First-principles data

We ran PBE on anti-NiAs-type niobium nitride and found that its DOS within ~0.2 eV of E_F is 0.203 states/eV per atom.

We ran PBEsol on Li2InBiS4 (#12) and found that its D_calc is 4.950 g/cm³, its average nearest-neighbor distance is 2.631 Å, its a-axis lattice constant is 12.51 Å, its b is 3.820 Å, its unit-cell edge length c is 6.642 Å and its conventional unit-cell parameter β is 100.1 deg.